- ordered Zn$_{0.5}$Cd$_{0.5}$GeN$_{2}$ [Pc, no. 7]: SevenNet-0 (machine-learned potential) aggregate shear-wave velocity V$_{S}$ 3.341 km/s, Debye temperature derived from elastic moduli 476.6 K